{"compound": "Nb3SeS3", "space_group": "P63/m", "system": "(11-20) surface", "method": "r2SCAN+rVV10", "surface formation energy [J/m²]": 0.96}
{"compound": "W2ScKO8", "space_group": "P-3m1, #164", "method": "DFT-HSE06", "theoretical minimum direct energy gap [eV]": 5.81}
{"compound": "Fe7Mn6", "space_group": "I4/mmm, #139", "method": "DFT-r2SCAN", "ρ [g/cm³]": 7.34, "energy above the lowest-energy combination of other phases [meV atom⁻¹]": 126, "atomization energy per atom [eV atom⁻¹]": 3.88, "density of states at the Fermi energy [per eV per atom]": 0.54}
{"compound": "V4SnO12", "space_group": "P-1, #2", "system": "(10-2) surface", "method": "r2SCAN+rVV10", "surface formation energy [J/m²]": 0.62}
{"compound": "stannite ZnCu2SiTe4", "space_group": "I-42m, #121", "method": "HSE06 with independent particles", "ε∞ (HSE06-IPA)": 8.79, "HSE06 absorption coefficient at 248 nm [per μm]": 105.04}
{"compound": "HfTi4Te10", "space_group": "P-3m1", "method": "r2SCAN+rVV10, for the best-conducting or the mean polarisation", "remark": "above a zero of ε1 at 0.47 eV that is too damped to count", "Epl of the lowest plasmon mode (best-conducting or average polarization) [eV]": 17.74}
{"compound": "WSr3N3", "space_group": "P6_3/m, #176", "method": "DFT-r2SCAN", "ρ [g/cm³]": 5.56, "energy above the lowest-energy combination of other phases [meV atom⁻¹]": 39, "atomization energy per atom [eV atom⁻¹]": 4.94, "density of states at the Fermi energy [per eV per atom]": 0.12}
{"compound": "InHgCu4", "space_group": "F-43m, #216", "method": "DFT-r2SCAN", "ρ [g/cm³]": 10.77, "energy above the lowest-energy combination of other phases [meV atom⁻¹]": 74, "atomization energy per atom [eV atom⁻¹]": 3.02, "density of states at the Fermi energy [per eV per atom]": 0.38}
{"compound": "D019 Fe3Sn", "space_group": "P63/mmc", "system": "j: 0.72, double counting: fixed, bands: r2scan, kelvin: 600", "method": "r2SCAN+DMFT at 600 K with J = 0.72 eV and a fixed double counting", "sensitivity of the electrical resistivity to a factor-of-ten decrease in the assumed scattering rate [%]": 7, "paramagnetic DMFT electronic thermal conductivity at 600 K [W/(m K)]": 11.4}
{"compound": "TiLi8O6", "space_group": "P6_3cm, #185", "method": "DFT-HSE06", "theoretical VBM–CBM gap [eV]": 5.96}
{"compound": "Gd2H4S", "space_group": "R-3m, #166", "method": "DFT-HSE06", "theoretical minimum direct energy gap [eV]": 2.22, "theoretical band gap in the presence of spin-orbit coupling [eV]": 2.00}
{"compound": "Zn4O3S", "space_group": "I-42m, #121", "method": "a thermal average over PBEsol's bands (fitted to HSE06's)", "n-type conductivity effective mass from HSE06 bands [m_0]": 0.231}
{"compound": "Na3Zn2SbO6", "space_group": "C2/m", "system": "temperature: 300", "method": "DFT-r2SCAN", "max. principal κL (300 K, BTE, r2SCAN) [W/(m K)]": 5.70, "isotopically pure average lattice thermal conductivity at 300 K (r2SCAN, BTE) [W/(m K)]": 5.15, "4-phonon to total scattering rate ratio for heat-carrying modes (phonon BTE, r2SCAN, 300 K) [%]": 8.4, "cutoff MFP giving half of the total lattice thermal conductivity at 300 K by the BTE with the r2SCAN meta-GGA [nm]": 24.4, "a-axis lattice thermal conductivity at 300 K (r2SCAN, phonon BTE) [W/(m K)]": 5.69, "lattice thermal conductivity along the b axis at 300 K (BTE, r2SCAN) [W/(m K)]": 5.52}
{"compound": "Mo2MgO4", "space_group": "Fd-3m, #227", "method": "r2SCAN+U+rVV10", "frequency of the lowest-lying optical mode [cm-1]": 150}
{"compound": "ZrNb2C3", "space_group": "Immm", "method": "revTPSS", "ρ [g/cm³]": 7.42, "density of states at the Fermi energy [per eV per atom]": 0.32}
{"compound": "MoSb2O6", "space_group": "P-1, #2", "method": "r2SCAN+rVV10", "theoretical minimum direct energy gap [eV]": 1.62}